Simulation summary

Q: What does r2SCAN+rVV10 give for orthorhombic lanthanum tin telluride (La5Sn2Te2) (space group #64)?
A: The Sn 5p orbital occupancy per atom is 2.8, the mean energy of the filled tin 5p states measured from the Fermi level is -1.88 eV, the Te 5s orbital occupancy per atom is 1.6, the mean energy of the filled tellurium 5s states measured from the Fermi level is -12.05 eV, the Te 5p orbital occupancy per atom is 4.4 and the mean energy of the filled tellurium 5p states measured from the Fermi level is -3.86 eV.

Q: What does r²SCAN give for hexagonal strontium iridium oxide (Sr5Ir3O12) (space group #189)?
A: The Ir 5d orbital occupancy per atom is 6.5, the mean energy of the filled iridium 5d states measured from the Fermi level is -4.19 eV, the O 2p orbital occupancy per atom is 5.0 and the mean energy of the filled oxygen 2p states measured from the Fermi level is -3.87 eV.

Q: What does r²SCAN give for Y3Mg3Pt2Ga (space group P-62m)?
A: The Y 4d orbital occupancy per atom is 2.2, the mean energy of the filled yttrium 4d states measured from the Fermi level is -2.21 eV, the Pt 5d orbital occupancy per atom is 9.1, the mean energy of the filled platinum 5d states measured from the Fermi level is -3.40 eV, the Ga 4s orbital occupancy per atom is 1.5 and the mean energy of the filled gallium 4s states measured from the Fermi level is -6.60 eV.

Task: estimate the r²SCAN result for monoclinic Pd-Pt-Au compound Pd4Pt2Au (space group #12).
Answer: Pd 4d orbital occupancy per atom 9.3, mean energy of the filled palladium 4d states measured from the Fermi level -2.50 eV, Pt 5d orbital occupancy per atom 8.9, mean energy of the filled platinum 5d states measured from the Fermi level -3.02 eV, Au 5d orbital occupancy per atom 9.7 and mean energy of the filled gold 5d states measured from the Fermi level -4.10 eV

Q: What does r²SCAN give for cubic gold titanium sulfide (AuTi2S4) (space group #227)?
A: The Au 5d orbital occupancy per atom is 9.5, the mean energy of the filled gold 5d states measured from the Fermi level is -4.25 eV, the Ti 3d orbital occupancy per atom is 2.6, the mean energy of the filled titanium 3d states measured from the Fermi level is -3.30 eV, the S 3p orbital occupancy per atom is 4.7 and the mean energy of the filled sulfur 3p states measured from the Fermi level is -4.14 eV.

Task: estimate the r2SCAN+rVV10 result for triclinic C4H14N2O16Se6Zn2 (space group #2).
Answer: N 2p orbital occupancy per atom 3.6, occupied N 2p band center relative to the valence band maximum -7.27 eV, H 1s orbital occupancy per atom 0.6, occupied H 1s band center relative to the valence band maximum -5.94 eV, Zn 3d orbital occupancy per atom 9.9 and occupied Zn 3d band center relative to the valence band maximum -3.81 eV

Task: estimate the r²SCAN result for rhombohedral barium palladium germanide (BaPdGe2) (space group #166).
Answer: Ba 5p orbital occupancy per atom 5.9, mean energy of the filled barium 5p states measured from the Fermi level -13.74 eV, Pd 4d orbital occupancy per atom 9.3, mean energy of the filled palladium 4d states measured from the Fermi level -3.49 eV, Ge 4s orbital occupancy per atom 1.6 and mean energy of the filled germanium 4s states measured from the Fermi level -8.31 eV

Q: What does r²SCAN give for monoclinic NpO5As (space group #15)?
A: The As 4p orbital occupancy per atom is 1.1, the occupied As 4p band center relative to the valence band maximum is -5.70 eV, the O 2p orbital occupancy per atom is 4.7 and the occupied O 2p band center relative to the valence band maximum is -3.33 eV.

Task: estimate the r2SCAN+rVV10 result for LaIn2Bi3 (space group Cmmm).
Answer: La 5d orbital occupancy per atom 2.3, mean energy of the filled lanthanum 5d states measured from the Fermi level -2.18 eV, La 4f orbital occupancy per atom 0.2, mean energy of the filled lanthanum 4f states measured from the Fermi level -1.28 eV, In 5s orbital occupancy per atom 1.6 and mean energy of the filled indium 5s states measured from the Fermi level -4.42 eV

Q: What does r2SCAN+rVV10 give for monoclinic Y6GeAs2Te3 (space group #12)?
A: The Y 4d orbital occupancy per atom is 2.0, the Ge 4s orbital occupancy per atom is 1.3, the mean energy of the filled germanium 4s states measured from the Fermi level is -8.56 eV, the Ge 4p orbital occupancy per atom is 3.3, the mean energy of the filled germanium 4p states measured from the Fermi level is -2.06 eV and the As 4s orbital occupancy per atom is 1.5.

Task: estimate the r2SCAN+rVV10 result for triclinic C10H17NO5S (space group #2).
Answer: C 2p orbital occupancy per atom 2.8, occupied C 2p band center relative to the valence band maximum -4.32 eV, H 1s orbital occupancy per atom 0.7, occupied H 1s band center relative to the valence band maximum -4.76 eV, O 2p orbital occupancy per atom 4.6 and occupied O 2p band center relative to the valence band maximum -3.69 eV

Task: estimate the r²SCAN result for orthorhombic lanthanum iridium germanide (LaIrGe) (space group #62).
Answer: Ge 4s orbital occupancy per atom 1.4, mean energy of the filled germanium 4s states measured from the Fermi level -8.98 eV, Ge 4p orbital occupancy per atom 2.7 and mean energy of the filled germanium 4p states measured from the Fermi level -3.24 eV